Formula, Space group, System, experimental value, Functional, Remark, Result
HgMg₃S₂Te₂, R3m, -, -, MACE-MPA-0 (machine-learned potential), -, G_Hill 14.16 GPa; polycrystalline Young's modulus (Hill) 38.19 GPa; single-crystal elastic constant C11 63.64 GPa; single-crystal elastic constant C12 32.72 GPa; single-crystal elastic constant C13 28.33 GPa; single-crystal elastic constant C33 72.21 GPa
MnFe₂Ni, P4/mmm, -, -, MEAM (force field), without LO-TO splitting, highest optical phonon frequency at Γ 244 cm⁻¹
NiAs-type scandium monotelluride, -, [112̄0] axis strained uniaxially by -0.8%, -, LDA, -, calculated band gap 0.00 eV
TiCo, Pm3̄m, [111] axis strained uniaxially by -1.2%, "unstrained TiCo (Pm-3m): band gap 0 eV (a metal, no gap)", PBEsol+DMFT, -, calculated band gap 0.00 eV
IrCo₄, C2/m, [100] axis strained uniaxially by -2.4%, -, PBEsol, -, magnetization M 1.14 μ_B/atom
LaSeBr, Pnma, -, -, HSE06, -, density 5.974 g/cm3; avg. NN distance r_NN 3.031 Å; a 7.788 Å; unit cell dimension b 4.483 Å; c-axis length 9.481 Å; average distance from the Br site to its 12 nearest neighbors 3.424 Å
Zn₃HfRh₈, P3m1, -, -, LDA, -, density of states N(E) averaged over approximately E_F ± 0.4 eV 0.744 states/eV per atom
Ca₂Au₂AsSb, P3m1, +3% equibiaxial strain in (0001), -, N12-SX, -, density of states N(E) averaged over approximately E_F ± 0.2 eV 0.044 states/eV per atom
ordered Os₂Si₁.₅Ge₁.₅, C222, -, -, PET-OMat-S+D3(BJ) (machine-learned potential), -, lowest q = 0 optical phonon frequency ν_opt (minus sign if imaginary) -26.33 cm⁻¹
theta-aluminum oxide, -, [100] axis strained uniaxially by +3.6%, -, HSE06, -, maximum first-shell bond length around oxygen 1.996 Å; average transverse strain -0.957 %
BaSnCu₂P₂, P3̄m1, -, -, HSE06, -, density of states N(E) averaged over approximately E_F ± 0.2 eV 0.156 states/eV per atom
Na₃Ba₃Sb₂Bi, P6̄2m, shear strain of +2.4% between the [112̄0] and [0001] directions, -, r²SCAN, -, directional harmonic mean hole mass ⟨1/m_h*⟩⁻¹ 0.284 m₀; E_strain 1.527 meV atom⁻¹; shearing stress 0.566 GPa
LiVSe₂, R3m, -, -, r²SCAN, -, directional harmonic mean hole mass ⟨1/m_h*⟩⁻¹ 1.259 m₀
Mn2Co4AlSi, R-3m, -, -, r²SCAN, -, transverse sound velocity v_t of the polycrystalline aggregate 4.125 km s⁻¹; elastic Debye temperature θ_D 611.8 K
BClBrI, P2₁/m, -, -, HSE06+D3, -, average volume per atom 36.7 Å³ per atom
C₆H₂F₄O₂, P2₁/c, -, -, DD-RSH-CAM, -, calculated band gap 6.71 eV
C₂F₆Hg₂O₆S₂, P1̄, at 6 gigapascals, -, LDA, doubtful, m_e* 3.48 m₀
chromium monocarbide, Cmcm, in the unit cell of CrB, -, PBEsol, -, density of states N(E) averaged over approximately E_F ± 0.2 eV 0.767 states/eV per atom; average Fermi velocity 3.100 10⁵ m/s
RbKCdO₂, I4mm, -3% equibiaxial strain in (001), -, r²SCAN, -, directional harmonic mean hole mass ⟨1/m_h*⟩⁻¹ 1.996 m₀; median optical excitation energy 5.951 eV; E_strain 6.353 meV atom⁻¹; mean in-plane stress (negative in compression) -1.404 GPa
Sn₂Pt₃SSe₉, Cm, -, -, rev-vdW-DF2, -, average volume per atom 22.5 Å³ per atom
Ba₃BiAs₄, Immm, -, -, PBEsol, doubtful, density of states N(E) averaged over approximately E_F ± 0.2 eV 0.374 states/eV per atom
Ir₂Co₈NiRu, C2, -, -, PBEsol, -, average distance from the Ru site to its 12 nearest neighbors 2.533 Å
sulfur, C222₁, -, "S (Fddd): Young's modulus 19.5 GPa; S (amorphous, glassy): Poisson's ratio 0.379 (273 K); S (orthorhombic, Fddd): shear modulus 5.3 GPa (single crystal, 298 K, isotropic average)", rev-vdW-DF2, -, directional harmonic mean hole mass ⟨1/m_h*⟩⁻¹ 1.022 m₀; G_Hill 7.56 GPa; polycrystalline Young's modulus (Hill) 19.06 GPa; Poisson's ratio (Voigt–Reuss–Hill average) 0.260
Co3IrGe4, C2/m, -, -, HSE12s, -, calculated band gap 0.00 eV